Computed values

According to r²SCAN+SOC, InZn4Ag (F-43m) (remark: doubtful) has an electronic DOS in a window of about ±0.4 eV centered on the Fermi energy of 0.338 states/eV per atom. According to PET-OMat-S (machine-learned potential), a neutral Si vacancy (site 5 of 9) in Sn2GeSi9 (Pmm2) (48-atom cell, from the pure elements) has an E_f of 2.88 eV. According to BEEF-vdW, neutral Si_Se (4-fold site) in TiZrSi2Se2 (P4mm) (24-atom host supercell, chemical potentials taken from the elemental phases) has an E_f of 1.94 eV. At the HSEsol level, a (1 0 0) slab of GaZn2PN4 (I-4) (film 4.5 angstroms in thickness) shows an electron affinity (EA) of 4.41 eV. At the SevenNet-l3i5+D3(BJ) (machine-learned potential) level, BaPbO2 (Pmc21) shows an E_form of -1.92 eV atom⁻¹. At the r²SCAN level, ZnIr5W4 (P4/mmm) shows an electronic DOS in a window of about ±0.4 eV centered on the Fermi energy of 0.432 states/eV per atom. According to GGA-PBEsol, a (11-20) slab of TlYSeTe (P-6m2) (film 6.3 angstroms in thickness) has an ionization energy of 4.38 eV. At the GGA-PBEsol level, a (1 0 0) slab of Ni2HfB2 (I4/mmm) (film 5.1 angstroms in thickness) shows a workfunction of 4.53 eV. According to r²SCAN, Ni_Al in Al2O3 (Pbcn) (1/16 substitution) has a ΔE_sub of 5.81 eV. According to rev-vdW-DF2, neutral Sn_i in Sn2Ge2SSe7 (P3m1) (36-atom host supercell, chemical potentials taken from the elemental phases) has an E_f of -0.03 eV. At the PET-OMat-S (machine-learned potential) level, a (1 0 0) slab of Al4Ni2CoIr (I4mm) (film 6.0 angstroms in thickness) shows a γ_surf of 1.74 J m-2. At the DSH level, Zr_V in VCa2O3 (C2/m) (1/8 substitution) shows a calculated largest energy gap near the Fermi level of 1.773 eV, a calculated energy gap between occupied and unoccupied states of 1.348 eV, a M_tot per cell of 1 μB and a maximum spin magnetic moment on a single atom of 2.469 μB. At the r²SCAN+D3(BJ) level, a sheet of N2S3Cl2 (P21) (2 layers) shows a m_e* of 0.95 m_e. At the HISS level, Al substituting for Nb in Nb (Im-3m) (1 in 32) shows an electronic DOS in a window of about ±0.4 eV centered on the Fermi energy of 1.041 states/eV per atom. At the HSE level, SnCa2S3O (Pmc21) shows an E_form of -1.56 eV atom⁻¹. According to HSE, InSc2F7 (Cmmm) has a threshold energy for strong absorption (10 per micrometer) of 5.729 eV, a reflectance (589 nm) of 6.218 %, an optical constant n at 589 nm of 1.664, an extinction coefficient at 589 nm of 0.000, an optical constant n at 193 nm of 2.100 and an extinction coefficient at 193 nm of 0.602. At the HSE level, Rb2N3I (P4/mbm) shows a V/N of 27.4 Å³ per atom. According to GGA-PBEsol, Ag4Au4Pd (I4/mmm) has an elastic stiffness coefficient c33 of 185.7 GPa, an elastic stiffness coefficient c44 of 63.55 GPa, a Poisson's ratio from the Hill-averaged bulk and shear moduli of 0.372, a longitudinal acoustic velocity (polycrystalline average) of 3.748 km s⁻¹, a transverse acoustic velocity v_T in polycrystalline form of 1.689 km s⁻¹ and a θ_D^el of 222.8 K. According to PET-OMAD-S+D3(BJ) (machine-learned potential), Hf3TiS4Se4 (Cm) has a bulk modulus B of 46 GPa. At the r²SCAN level, the (110) surface of LaSb (P4/mmm) (11.7 Å film) shows a mean nearest-neighbor separation of 3.383 Å, an extent of the slab's atomic coordinates along the surface normal of 9.117 Å and a minimum nearest-neighbour distance of 3.324 Å. At the r²SCAN+rVV10 level, TaNiTe2 (Pmna) shows a unit-cell parameter a of 7.893 Å, a cell parameter along the b axis of 7.369 Å and a cell parameter along the c axis of 6.236 Å. According to PET-OMat-S (machine-learned potential), CoRhMo2 (Pmmm) has a VRH shear modulus G of 111.7 GPa, an isotropic Young's modulus in the Voigt–Reuss–Hill (VRH) scheme of 291.6 GPa, a Poisson's ratio from the Hill-averaged bulk and shear moduli of 0.305, a longitudinal acoustic velocity (polycrystalline average) of 6.136 km s⁻¹, a transverse acoustic velocity v_T in polycrystalline form of 3.249 km s⁻¹ and a θ_D^el of 449.9 K. According to HSE, BiIn2S (Fddd) has an electronic DOS in a window of about ±0.4 eV centered on the Fermi energy of 0.264 states/eV per atom. According to MACE-MPA-0 (machine-learned potential), Pd3CrTi4 (P4/mmm) has a wavenumber of the lowest-lying optical phonon at the Brillouin zone centre (negative if imaginary) of 56.55 cm^-1. According to HSE, a (100) film of Ta4Ga2C (about 7 Å thick (on the ordered crystal's own axes)) has a calculated band gap of 0.00 eV. At the PET-OMat-S (machine-learned potential) level, Sn4Pt4PdNi3 (Cm) shows an E_form of -0.28 eV atom⁻¹. According to SevenNet-l3i5+D3(BJ) (machine-learned potential), a two-dimensional crystal of CdV2Br6 (C2/m) (2L) (remark: not the ground state) has a cleavage energy of 0.24 J m-2. According to LDA, Nb_Pd in In3Pd2 (P-3m1) (with 16.7% niobium) has an electronic DOS in a window of about ±0.4 eV centered on the Fermi energy of 0.468 states/eV per atom. At the r²SCAN level, Pt4VS3Se7 (Cm) shows an electronic DOS in a window of about ±0.4 eV centered on the Fermi energy of 0.262 states/eV per atom, a spin polarization around the Fermi energy of 41.27 % and a maximum spin magnetic moment on a single atom of 1.673 μB. According to GGA-PBEsol, a (100) surface slab of ScNaK2F6 (slab thickness of about 12 Å) has a calculated E_g (direct) of 5.084 eV. At the r²SCAN+SOC level, a (0 1 0) slab of SnCu2Te3 (Imm2) (film 6.4 angstroms in thickness) shows a γ_surf of 0.31 J m-2. According to GGA-PBEsol, AgCaSr (P-1) has a calculated band gap of 0.00 eV.